DFT results

compound & method & result \\
\hline
elementary germanium diffusion step from O to O past Si⁴⁺ at the interface of SiO2 with (110)-oriented silicon (structural model A, site 1, Si-O-Si bridges of 125° and 138°) & HSE06 & formation energy relative to the atom in crystalline Si 3.99 eV; energy change in the hop 0.391 eV \\
P transfer between bridging O atoms on the same Si⁴⁺ (Si–O–Si angles 156° and 150°) around site 128 in a-SiO2 model A & PET-MAD (a learned potential) & formation energy relative to the atom in crystalline Si 4.25 eV; energy change in the hop -0.463 eV \\
Si hopping along Si³⁺-Si³⁺-O at a Si(110)/SiO2 interface, model H (entry 10: Si-Si 2.32 Å, Si-O-Si 122°) & PET-MAD (a learned potential) & formation energy relative to the atom in crystalline Si 3.72 eV; energy change in the hop 0.195 eV \\
C hopping along O-Si⁴⁺-O at a thick Si(001)/SiO2 interface, model A (around 18: Si-O-Si 136° and 129°) at +6.0% strain & PET-MAD (a learned potential) & formation energy relative to the atom in crystalline Si 4.15 eV; migration barrier 2.79 eV \\
As hopping along Si⁰-Si²⁺-O at a Si(111)/SiO2 interface, model A (entry 8: Si-Si 2.41 Å, Si-O-Si 130°) & r²SCAN (CP2K, on a learned potential's structure) & formation energy relative to the atom in crystalline Si 1.32 eV; energy change in the hop 1.29 eV \\
Si(110)/SiO2 interface model A at -2.0% strain with C migrating along NH-Si(IV)-O around site 20 (NH substituted for one O, Si-O-Si angles 139° and 135°) & PET-MAD (a learned potential) & formation energy relative to the atom in crystalline Si 3.50 eV; energy change in the hop 1.04 eV \\
Pb diffusion via the O–Si⁴⁺–O path around site 8 (∠Si–O–Si = 134° and 125°) in Si(001)/SiO2 interface model A at a strain of +4.0% & PET-MAD (a learned potential) & formation energy relative to the atom in crystalline Si 2.54 eV; energy change in the hop -0.627 eV \\